Calculated properties

Calculations on tetragonal TiSi4C5 (I-4m2, #119) with PET-MAD-S 1.6 (machine-learned potential) (remark: without LO-TO splitting) yield a highest zone-center phonon of 891 cm⁻¹.
Calculations on Al2B3N4Sb (Cm) with PET-OMAD-S (machine-learned potential) (remark: without LO-TO splitting) yield a highest zone-center phonon of 1237 cm⁻¹.